DyFeNiSi2 in I-4m2, no spin; r2SCAN meta-GGA; cell volume per atom: 14.6 Å^3/atom
RuRh<sub>2</sub>Ge<sub>2</sub> in P3m1, #156; r2SCAN meta-GGA; cell volume per atom: 15.0 Å^3/atom